Calculated properties

Q: What does r2SCAN+rVV10 give for one Co adatom on graphene stretched biaxially by 3%?
A: The closest C separation at the energetically most favourable adsorption site is 2.10 Å, the adatom height at the lowest-energy site, relative to the outermost atom of the clean surface is 1.46 Å, the net Bader charge at the lowest-energy adsorption site is 0.70 e and the absolute Hirshfeld spin moment of the adatom at its most stable site is 1.51 μB.